Calculated properties

Within HSE06, C₆H₁₀CoN₂O₈ (C2/c) is found to have a size of the largest magnetic moment inside any cobalt atomic sphere of 2.63 μB.
cubic perovskite rubidium manganese trichloride was studied in HSE06, where its size of the largest magnetic moment inside any manganese atomic sphere equals 4.48 μB. Experimentally, RbMnCl3 (phase not stated) has an ordered moment of 3.9 μB (for Mn, 4.2 K, from (100)+(003)+(101) magnetic lines, neutron diffraction).
Within HSE06, PdNiLa₂O₆ (R3̄) is found to have a size of the largest magnetic moment inside any nickel atomic sphere of 1.64 μB.
InScMnBr₆ (P312) was studied in HSE06, where its size of the largest magnetic moment inside any manganese atomic sphere equals 4.55 μB.